r2SCAN gives Ba2 Ca1 Nb1 S6 in No. 12 a cell parameter a of 12.36 angstrom, a lattice parameter b of 6.840 angstrom, a unit-cell parameter c of 7.474 angstrom, a mass per unit volume of 3.851 g/cm^3, an average nearest-neighbor distance of 2.611 angstrom and a β angle of the conventional unit cell of 125.0 deg.
MACE-MPA-0 (machine-learned potential) predicts that strontium dioxide in No. 139 (+1% [100] uniaxial strain) has a total energy per atom referenced to zero strain of 0.593 meV/atom and a uniaxial stress σ (positive in tension) of 1.317 GPa.
PBEsol gives Hf1 Se1 Te1 in No. 24 an E_onset (α = 10 μm⁻¹) of 1.774 eV, a 589 nm reflectivity of 33.97 %, an index of refraction at 589 nm of 3.671, an optical constant k at λ = 589 nm of 0.649, an index of refraction at 193 nm of 1.714 and an optical constant k at λ = 193 nm of 1.364.
BEEF-vdW predicts that Al1 Fe1 O4 in No. 14 (in the RuAlO4 lattice) has a magnetic moment per atom of 0.50 Bohr magnetons per atom.